{"compound": "amorphous HfO2 with 6.7 OH per nm²", "system": "reaction Ge2H6 → GeH2(GeH3)* + H*, 1.19 nm² cell", "method": "r2SCAN+rVV10", "remark": "one patch of a glass that a learned potential made; other bonds change too", "dTS(Ge–O) of the bond formed in the reaction [Å]": 1.94, "dTS(H–Hf) of the bond formed in the reaction [Å]": 1.99, "dTS(Ge–H) of the bond cleaved in the reaction [Å]": 2.05, "lower bound on the imaginary frequency of the transition state [cm-1]": 36}